Calculated properties

When Hf substituting for Sn in SnSb2Te4 (space group R-3m) (1 in 4) is calculated with r²SCAN+rVV10, the a-axis lattice constant is 4.386 angstrom, the unit-cell parameter c is 41.13 angstrom, the doped-site bond distance d_avg, averaged over the 6 nearest neighbours is 2.918 angstrom and the volumetric strain based on volume per atom is 0.128 %.